Simulation summary

Q: What does r2SCAN+rVV10 give for the band of the antisymmetric N-C stretch of CH3 bonded to N (mixed with the rock of CH3 bonded to N; one mode per cell) at the reacting site before the step O-Hf(C5H5)(NMe2)(OH)* + H2O → O-Hf(C5H5)(OH)2* + HNMe2 (earlier: HfCp(NMe2)3 binds at O-H and loses NMe2 as HNMe2, then H2O replaces the grafted group's NMe2 with OH, releasing HNMe2) on (101) surface of α-cristobalite SiO2 with 4.9 Q³ silanols/nm² (supercell cross-section 1.6 nm²)?
A: The average bond length for the stretching mode is 1.456 Å, the Cartesian spring constant between the bonded atoms along the internuclear axis is 19.7 eV/Å² and the weight of the assigned motion in the band is 57 %.

Task: estimate the r2SCAN+rVV10 result for the band of the antisymmetric C-H stretch of CH3 bonded to C (6 modes per cell) at the reacting site after the step N-H* + Hf(NEtMe)4 → N-Hf(NEtMe)3* + HNEtMe on Si(100)-2×1 saturated with one NH2 and one H per dimer (NH2 groups aligned on one side of the row) (supercell cross-section 1.2 nm²) (remark: the product may have lower forms).
Answer: average bond length for the stretching mode 1.094 Å and Cartesian spring constant between the bonded atoms along the internuclear axis 29.6 eV/Å²